Computed values

formula, space group, case, theory, remark, result
GaAs, -, Si incorporated on the Ga sublattice paired with a missing As atom (SiGa–VAs), HSE06, Si_Ga–v_As(-1) can rearrange into a lower defect; Si_Ga–v_As can rearrange into a lower defect, total magnetisation (charge state -1) 1 Bohr magnetons
t-Se, -, substitutional S dopant (SSe), r2SCAN+rVV10 with HSE06 band edges, -, (2−/0) thermodynamic transition level above the valence band edge 1.49 eV; (2−/0) thermodynamic transition level below the conduction band edge 0.08 eV
Ca₃Al₂P₄, "C2/c, no. 15", P-on-Al antisite defect (PAl), r2SCAN with HSE06 band edges, further charges may be stable, ZPL (e⁻ capture at q = +2) 1.14 eV; relaxation energy for electron capture in charge state +2 0.45 eV; average phonon energy ⟨ħω⟩ for electron trapping at a defect of charge +2 29 meV; lower limit of the Huang-Rhys parameter for electron capture at q = +2 15.2; classical ΔE_b for nonradiative electron capture at charge +2 0.27 eV; luminescence peak if a centre of charge +2 captures an electron radiatively 0.69 eV
fresnoite-type Ba₂TiGe₂O₈, "P4bm, no. 100", "(110) face, Ba termination above 2 O, from the bulk band edges", HSE06, -, E_vac − E_CBM 0.76 eV
Sr₄Cu₂O₇, "P2₁/c, no. 14", "Li incorporated on the Sr sublattice (LiSr), Wyckoff 4e, x = 0.29, y = 0.22, z = 0.21, equilibrated with the competing phases the compound would decompose into", r2SCAN with HSE06 band edges, -, "formation energy (charge +1, Fermi level at VBM) 1.64 eV; formation energy (charge -1, Fermi level at VBM) 2.95 eV"
AgInSeS, "I2₁2₁2₁, no. 24", "(011) face, Ag termination above Se, from the bulk band edges", HSE06, -, ionization energy 6.02 eV
AgGaSiSe₄, "I-4, no. 82", Si-on-Ga antisite defect (SiGa), r2SCAN+rVV10 with HSE06 band edges, further charges may be stable, (−/+) thermodynamic transition level above the valence band edge 1.98 eV; (−/+) thermodynamic transition level below the conduction band edge 0.67 eV
RbMnP₂O₇, "P2₁/c, no. 14", "(100) face, O termination above PO and 2 O, from the bulk band edges", r2SCAN+U, -, E_vac − E_CBM 7.53 eV
CsMnHP3O10, C2, "(100) surface, ending in half a plane of O over P, O, half a plane of O and O", r2SCAN+U, -, outward relaxation of surface O atoms relative to the slab center 0.02 angstrom
Ge₂P₂S₆, "Pc, no. 7", "missing S atom (VS), Wyckoff position 2a (0.97, 0.23, 0.55)", r2SCAN+rVV10 with HSE06 band edges, further charges may be stable, zero-phonon line for hole capture in charge state -1 2.33 eV; Franck–Condon shift for hole capture at charge -1 0.45 eV; average phonon energy ⟨ħω⟩ for hole trapping at a defect of charge -1 30 meV; lower bound to the Huang-Rhys S factor for hole capture at a centre in charge state -1 14.9; classical energy barrier for hole capture by multiphonon emission at charge -1 1.99 eV; vertical emission energy for radiative hole capture by the -1 state 1.89 eV
BeO, -, "migration of the H interstitial, wurtzite, q=+1", RPA+ on HSE06's orbitals, this method missed its lab check, (0 0 1) in-plane migration barrier 0.77 eV
RhGeS₃, "C2/m, no. 12", -, r2SCAN+rVV10, -, volume 20.0 A^3/atom
Si₃N₄, "P6₃/m, no. 176", "migration of the P interstitial, β-phase, q=+1", r2SCAN, -, E_m along [0 0 1] 0.34 eV
Mg₅CoO₆, "C2/m, no. 12", "(131) face, Mg₅CoO₆ termination above Mg₅CoO₆", r2SCAN+U, -, magnetic moment within the atomic spheres of the uppermost Co atoms 2.59 Bohr magnetons
wurtz-stannite Li₂CdSiS₄, -, Li-on-Si antisite defect (LiSi), r2SCAN with HSE06 band edges, -, (3−/2−) thermodynamic transition level above the valence band edge 2.80 eV; (3−/2−) thermodynamic transition level below the conduction band edge 1.06 eV
monoclinic HfO₂, "P2₁/c, no. 14", C incorporated on the O sublattice paired with Mg incorporated on the Hf sublattice (CO–MgHf), r2SCAN, the host may rearrange around C_O–Mg_Hf(+4); C_O–Mg_Hf(+4) may not be converged, (2+/4+) thermodynamic transition level above the valence band edge 1.56 eV